Simulation summary

According to DFT-r2SCAN, Ni<sub>4</sub>CuAl<sub>3</sub> (space group P4/mmm) has a DOS(E<sub>F</sub>) of 0.46 per eV per atom.

According to DFT-r2SCAN, CaAu<sub>2</sub>InGa (space group P4/nmm) has a DOS(E<sub>F</sub>) of 0.39 per eV per atom.

At the DFT-r2SCAN level, CoNi<sub>2</sub>InB (space group P4/mmm) shows a DOS(E<sub>F</sub>) of 0.42 per eV per atom.

At the DFT-r2SCAN level, Hf<sub>6</sub>ZnAs<sub>2</sub> (space group P-62m) shows a DOS(E<sub>F</sub>) of 0.36 per eV per atom.

At the DFT-r2SCAN level, Y<sub>2</sub>MgSn<sub>9</sub> (space group P4/mmm) shows a DOS(E<sub>F</sub>) of 0.44 per eV per atom.

At the r²SCAN+rVV10 level, Y<sub>4</sub>SbAsTe<sub>2</sub> (space group P2/m) shows a DOS(E<sub>F</sub>) of 0.40 per eV per atom.

According to DFT-r2SCAN, Nb<sub>4</sub>FeSi (space group P4/mcc) has a DOS(E<sub>F</sub>) of 0.91 per eV per atom.

According to DFT-r2SCAN, Ca<sub>2</sub>Cu<sub>2</sub>As<sub>3</sub> (space group Cmcm) has a DOS(E<sub>F</sub>) of 0.32 per eV per atom.